Sc-Ta compound ScTa5 (Cmmm), at a pressure of 1 GPa by PET-OMAD-S (machine-learned potential) => enthalpy relative to the Cm structure -99.75 meV/atom